compound, system, theory, remark, lower limit of log10 of the uptake rate on Cu(111) over that on ZrO2 (150 °C), lower limit of log10 of the uptake rate on Cu(111) over that on ZrO2 (250 °C), lower limit of log10 of the uptake rate on Cu(111) over that on ZrO2 (350 °C), upper limit of log10 of the uptake rate on Cu(111) over that on ZrO2 (150 °C), upper limit of log10 of the uptake rate on Cu(111) over that on ZrO2 (250 °C), upper limit of log10 of the uptake rate on Cu(111) over that on ZrO2 (350 °C)
pristine Cu(111) against hydroxylated m-ZrO2(-111) carrying 4.5 μ-OH per nm², "initial uptake of trichloro(cyclopentadienyl)hafnium with no inhibitor, precursor at 10 Pa", transition-state theory on r²SCAN+rVV10 (no better than guessing on published processes), "this method missed its lab check on sticking probabilities; first steps on ideal surfaces, not a film's selectivity; the limits are for a further step that takes 1 s or no time; this approach missed its lab check on selectivity; uptake on ZrO2 may be too high", -2.9, -5.7, -7.6, 0.0, 0.0, 0.0